Relaxed structures from a DFT study of the reaction H2(g) + Cl* → H* + HCl(g) (exchange with a surface group; the molecule's H atom bonds to the surface group's Cl atom, and the rest of the molecule stays on the surface) at a surface In atom on otherwise clean InN(10-10)

They can include metastable forms and reference structures, such as a clean host or a free molecule. Learned potentials proposed many of the starting structures, and made any amorphous part.

A slab (ClH19In48N48), relaxed in r2SCAN+rVV10 with the first 48 atoms held:
116
Lattice="14.1508 0 0 0 11.4112 0 0 0 25" pbc="T T F"
H 0 5.147 6
H 3.538 5.147 6
H 7.075 5.147 6
H 10.613 5.147 6
H 0 10.852 6
H 3.538 10.852 6
H 7.075 10.852 6
H 10.613 10.852 6
H 0 2.487 6.701
H 3.538 2.487 6.701
H 7.075 2.487 6.701
H 10.613 2.487 6.701
H 0 8.193 6.701
H 3.538 8.193 6.701
H 7.075 8.193 6.701
H 10.613 8.193 6.701
In 0 0 7.658
In 3.538 0 7.658
In 7.075 0 7.658
In 10.613 0 7.658
N 0 2.165 7.658
N 3.538 2.165 7.658
N 7.075 2.165 7.658
N 10.613 2.165 7.658
In 0 5.706 7.658
In 3.538 5.706 7.658
In 7.075 5.706 7.658
In 10.613 5.706 7.658
N 0 7.87 7.658
N 3.538 7.87 7.658
N 7.075 7.87 7.658
N 10.613 7.87 7.658
In 1.769 2.853 8.68
In 5.307 2.853 8.68
In 8.844 2.853 8.68
In 12.382 2.853 8.68
N 1.769 5.018 8.68
N 5.307 5.018 8.68
N 8.844 5.018 8.68
N 12.382 5.018 8.68
In 1.769 8.558 8.68
In 5.307 8.558 8.68
In 8.844 8.558 8.68
In 12.382 8.558 8.68
N 1.769 10.723 8.68
N 5.307 10.723 8.68
N 8.844 10.723 8.68
N 12.382 10.723 8.68
N 1.776 2.139 10.706
N 5.305 2.128 10.696
N 8.837 2.139 10.707
N 12.384 2.135 10.708
In 1.766 5.651 10.733
In 5.306 5.666 10.722
In 8.847 5.651 10.734
In 12.383 5.651 10.741
N 1.769 7.83 10.702
N 5.307 7.842 10.706
N 8.844 7.831 10.703
N 12.382 7.832 10.703
In 1.766 11.371 10.732
In 5.306 11.362 10.736
In 8.847 11.37 10.734
In 12.383 11.365 10.736
In 0.008 2.844 11.708
In 3.553 2.833 11.722
In 7.057 2.831 11.72
In 10.608 2.843 11.704
In 0 8.548 11.698
In 3.533 8.56 11.691
In 7.08 8.563 11.691
In 10.614 8.551 11.698
N 0.004 5 11.774
N 3.549 4.994 11.756
N 7.063 4.991 11.754
N 10.61 4.998 11.772
N 0.001 10.702 11.764
N 3.531 10.709 11.761
N 7.08 10.712 11.762
N 10.614 10.705 11.764
N 0.008 2.118 13.789
N 3.552 2.144 13.779
N 7.057 2.142 13.785
N 10.607 2.117 13.791
In 3.481 5.656 13.822
In 7.123 5.658 13.819
N 0.006 7.815 13.784
N 3.535 7.808 13.777
N 7.075 7.808 13.775
N 10.612 7.814 13.782
In 0.008 5.657 13.895
In 10.614 5.658 13.891
In 3.527 11.397 13.87
In 7.087 11.395 13.878
In 10.617 11.371 13.881
In 14.147 11.373 13.875
In 1.772 8.713 14.544
In 5.306 8.724 14.502
In 8.843 8.705 14.544
In 12.383 8.698 14.547
In 1.783 2.972 14.598
In 8.83 2.982 14.573
In 12.384 2.993 14.551
N 5.305 4.965 14.732
In 5.302 2.8 14.827
N 1.775 5.008 14.849
N 8.839 5.013 14.832
N 12.384 5.014 14.827
N 1.768 10.733 14.824
N 5.305 10.73 14.767
N 8.847 10.723 14.812
N 12.384 10.719 14.82
H 5.305 5.237 15.717
H 1.787 1.19 16.459
H 1.856 1.831 16.857
Cl 5.264 2.37 17.156

A slab (ClH19In48N48), relaxed in r2SCAN+rVV10 with the first 48 atoms held:
116
Lattice="14.1508 0 0 0 11.4112 0 0 0 25" pbc="T T F"
H 0 5.147 6
H 3.538 5.147 6
H 7.075 5.147 6
H 10.613 5.147 6
H 0 10.852 6
H 3.538 10.852 6
H 7.075 10.852 6
H 10.613 10.852 6
H 0 2.487 6.701
H 3.538 2.487 6.701
H 7.075 2.487 6.701
H 10.613 2.487 6.701
H 0 8.193 6.701
H 3.538 8.193 6.701
H 7.075 8.193 6.701
H 10.613 8.193 6.701
In 0 0 7.658
In 3.538 0 7.658
In 7.075 0 7.658
In 10.613 0 7.658
N 0 2.165 7.658
N 3.538 2.165 7.658
N 7.075 2.165 7.658
N 10.613 2.165 7.658
In 0 5.706 7.658
In 3.538 5.706 7.658
In 7.075 5.706 7.658
In 10.613 5.706 7.658
N 0 7.87 7.658
N 3.538 7.87 7.658
N 7.075 7.87 7.658
N 10.613 7.87 7.658
In 1.769 2.853 8.68
In 5.307 2.853 8.68
In 8.844 2.853 8.68
In 12.382 2.853 8.68
N 1.769 5.018 8.68
N 5.307 5.018 8.68
N 8.844 5.018 8.68
N 12.382 5.018 8.68
In 1.769 8.558 8.68
In 5.307 8.558 8.68
In 8.844 8.558 8.68
In 12.382 8.558 8.68
N 1.769 10.723 8.68
N 5.307 10.723 8.68
N 8.844 10.723 8.68
N 12.382 10.723 8.68
N 1.776 2.139 10.706
N 5.305 2.128 10.696
N 8.837 2.139 10.707
N 12.384 2.135 10.709
In 1.766 5.651 10.734
In 5.306 5.666 10.722
In 8.847 5.651 10.734
In 12.383 5.652 10.741
N 1.769 7.83 10.702
N 5.307 7.842 10.706
N 8.844 7.831 10.703
N 12.382 7.832 10.703
In 1.766 11.371 10.732
In 5.306 11.362 10.736
In 8.847 11.37 10.734
In 12.383 11.365 10.736
In 0.008 2.845 11.708
In 3.554 2.833 11.723
In 7.057 2.831 11.719
In 10.608 2.843 11.704
In -0.001 8.548 11.698
In 3.533 8.56 11.69
In 7.08 8.563 11.691
In 10.614 8.551 11.698
N 0.004 5 11.774
N 3.549 4.993 11.756
N 7.063 4.991 11.754
N 10.61 4.998 11.772
N 0.001 10.703 11.764
N 3.531 10.709 11.761
N 7.08 10.712 11.762
N 10.614 10.705 11.764
N 0.008 2.119 13.79
N 3.553 2.144 13.781
N 7.058 2.142 13.783
N 10.607 2.118 13.791
In 3.481 5.655 13.823
In 7.123 5.659 13.819
N 0.004 7.815 13.783
N 3.535 7.807 13.776
N 7.075 7.808 13.775
N 10.611 7.816 13.782
In 0.007 5.657 13.895
In 10.613 5.66 13.891
In 3.527 11.397 13.871
In 7.087 11.395 13.878
In 10.616 11.372 13.881
In 14.146 11.374 13.875
In 1.771 8.711 14.543
In 5.305 8.724 14.502
In 8.842 8.706 14.545
In 12.383 8.699 14.547
In 1.783 2.972 14.599
In 8.83 2.983 14.574
In 12.383 2.994 14.551
N 5.305 4.965 14.731
In 5.304 2.8 14.827
N 1.774 5.008 14.848
N 8.839 5.013 14.832
N 12.383 5.015 14.827
N 1.767 10.73 14.821
N 5.305 10.73 14.768
N 8.846 10.723 14.813
N 12.384 10.72 14.819
H 5.305 5.236 15.717
H 1.805 1.162 16.453
H 1.897 1.806 16.844
Cl 5.314 2.378 17.159

A slab (ClH19In48N48), relaxed in r2SCAN+rVV10 with the first 48 atoms held:
116
Lattice="14.1508 0 0 0 11.4112 0 0 0 25" pbc="T T F"
H 0 5.147 6
H 3.538 5.147 6
H 7.075 5.147 6
H 10.613 5.147 6
H 0 10.852 6
H 3.538 10.852 6
H 7.075 10.852 6
H 10.613 10.852 6
H 0 2.487 6.701
H 3.538 2.487 6.701
H 7.075 2.487 6.701
H 10.613 2.487 6.701
H 0 8.193 6.701
H 3.538 8.193 6.701
H 7.075 8.193 6.701
H 10.613 8.193 6.701
In 0 0 7.658
In 3.538 0 7.658
In 7.075 0 7.658
In 10.613 0 7.658
N 0 2.165 7.658
N 3.538 2.165 7.658
N 7.075 2.165 7.658
N 10.613 2.165 7.658
In 0 5.706 7.658
In 3.538 5.706 7.658
In 7.075 5.706 7.658
In 10.613 5.706 7.658
N 0 7.87 7.658
N 3.538 7.87 7.658
N 7.075 7.87 7.658
N 10.613 7.87 7.658
In 1.769 2.853 8.68
In 5.307 2.853 8.68
In 8.844 2.853 8.68
In 12.382 2.853 8.68
N 1.769 5.018 8.68
N 5.307 5.018 8.68
N 8.844 5.018 8.68
N 12.382 5.018 8.68
In 1.769 8.558 8.68
In 5.307 8.558 8.68
In 8.844 8.558 8.68
In 12.382 8.558 8.68
N 1.769 10.723 8.68
N 5.307 10.723 8.68
N 8.844 10.723 8.68
N 12.382 10.723 8.68
N 1.781 2.144 10.72
N 5.296 2.129 10.689
N 8.858 2.128 10.687
N 12.369 2.141 10.721
In 1.767 5.648 10.736
In 12.379 5.646 10.744
In 5.3 5.668 10.72
In 8.855 5.655 10.731
N 1.771 7.83 10.705
N 5.298 7.841 10.703
N 8.85 7.832 10.703
N 12.381 7.83 10.703
In 1.763 11.374 10.732
In 5.309 11.364 10.733
In 8.849 11.364 10.734
In 12.378 11.37 10.738
In 3.563 2.831 11.739
In 7.08 2.844 11.662
In 10.587 2.835 11.749
In 14.148 2.845 11.711
N 7.062 5.004 11.74
In 7.078 8.548 11.685
In 14.148 8.548 11.696
In 3.532 8.563 11.693
In 10.616 8.553 11.702
N 7.077 10.691 11.747
N 0.004 5.001 11.776
N 3.551 4.991 11.769
N 10.61 4.991 11.772
N 0 10.704 11.764
N 3.532 10.716 11.763
N 10.615 10.709 11.775
N 7.09 2.126 13.656
N 0 2.122 13.798
N 3.578 2.148 13.843
In 3.487 5.665 13.832
In 7.134 5.651 13.809
N 0.003 7.817 13.783
N 3.545 7.819 13.786
N 7.06 7.804 13.773
N 10.613 7.8 13.779
In 7.1 11.396 13.848
N 10.55 2.131 13.854
In 10.599 5.637 13.895
In 14.148 5.659 13.896
In 3.526 11.392 13.871
In 10.605 11.383 13.898
In 14.142 11.374 13.877
In 1.768 8.712 14.541
In 8.841 8.686 14.539
In 12.374 8.699 14.543
In 5.314 8.75 14.509
In 1.772 2.988 14.586
In 12.357 2.983 14.567
In 8.742 2.953 14.729
N 5.303 4.943 14.741
In 5.401 2.789 14.755
N 8.832 5.012 14.834
N 12.382 5.007 14.827
N 1.766 10.733 14.826
N 8.837 10.702 14.809
N 12.38 10.72 14.822
N 5.313 10.762 14.782
N 1.774 5.021 14.852
H 5.341 5.228 15.721
H 1.822 1.167 16.542
Cl 6.823 2.508 16.791
H 1.82 1.808 16.944

A slab (H18In48N48), relaxed in r2SCAN+rVV10 with the first 48 atoms held:
114
Lattice="14.1508 0 0 0 11.4112 0 0 0 25" pbc="T T F"
H 0 5.147 6
H 3.538 5.147 6
H 7.075 5.147 6
H 10.613 5.147 6
H 0 10.852 6
H 3.538 10.852 6
H 7.075 10.852 6
H 10.613 10.852 6
H 0 2.487 6.701
H 3.538 2.487 6.701
H 7.075 2.487 6.701
H 10.613 2.487 6.701
H 0 8.193 6.701
H 3.538 8.193 6.701
H 7.075 8.193 6.701
H 10.613 8.193 6.701
In 0 0 7.658
In 3.538 0 7.658
In 7.075 0 7.658
In 10.613 0 7.658
N 0 2.165 7.658
N 3.538 2.165 7.658
N 7.075 2.165 7.658
N 10.613 2.165 7.658
In 0 5.706 7.658
In 3.538 5.706 7.658
In 7.075 5.706 7.658
In 10.613 5.706 7.658
N 0 7.87 7.658
N 3.538 7.87 7.658
N 7.075 7.87 7.658
N 10.613 7.87 7.658
In 1.769 2.853 8.68
In 5.307 2.853 8.68
In 8.844 2.853 8.68
In 12.382 2.853 8.68
N 1.769 5.018 8.68
N 5.307 5.018 8.68
N 8.844 5.018 8.68
N 12.382 5.018 8.68
In 1.769 8.558 8.68
In 5.307 8.558 8.68
In 8.844 8.558 8.68
In 12.382 8.558 8.68
N 1.769 10.723 8.68
N 5.307 10.723 8.68
N 8.844 10.723 8.68
N 12.382 10.723 8.68
N 1.784 2.142 10.71
N 5.307 2.125 10.693
N 8.829 2.142 10.71
N 12.382 2.133 10.706
In 1.768 5.65 10.734
In 8.846 5.65 10.734
In 5.307 5.667 10.72
In 12.382 5.653 10.741
N 1.769 7.83 10.702
N 5.307 7.843 10.705
N 8.844 7.83 10.703
N 12.382 7.833 10.704
In 1.768 11.373 10.734
In 5.307 11.361 10.735
In 8.845 11.373 10.734
In 12.382 11.363 10.736
In 0.007 2.844 11.698
In 3.568 2.831 11.734
In 7.045 2.831 11.734
In 10.606 2.844 11.698
In 0 8.551 11.696
In 3.533 8.56 11.69
In 7.08 8.56 11.691
In 10.613 8.55 11.696
N 0.003 4.999 11.774
N 3.551 4.992 11.754
N 7.062 4.992 11.754
N 10.61 4.999 11.773
N 0.001 10.705 11.763
N 3.534 10.709 11.764
N 7.079 10.71 11.764
N 10.612 10.705 11.763
N 0.002 2.117 13.784
N 10.611 2.117 13.784
N 3.584 2.156 13.796
N 7.03 2.156 13.796
In 3.5 5.648 13.82
In 7.113 5.647 13.82
N 0.005 7.818 13.781
N 3.54 7.803 13.775
N 7.073 7.803 13.775
N 10.608 7.818 13.781
In 0.004 5.662 13.893
In 10.609 5.662 13.892
In 3.532 11.409 13.873
In 7.082 11.409 13.873
In 10.615 11.372 13.879
In 14.149 11.373 13.879
In 1.788 2.98 14.545
In 8.825 2.98 14.545
In 12.382 2.999 14.547
In 1.776 8.712 14.537
In 5.306 8.73 14.497
In 8.837 8.712 14.537
In 12.382 8.701 14.543
N 5.306 4.948 14.749
N 1.778 5.008 14.833
N 8.835 5.008 14.833
N 12.382 5.019 14.829
N 1.773 10.73 14.813
N 5.307 10.735 14.783
N 8.841 10.73 14.813
N 12.382 10.721 14.819
In 5.307 2.764 14.981
H 5.306 5.29 15.712
H 5.306 2.353 16.658
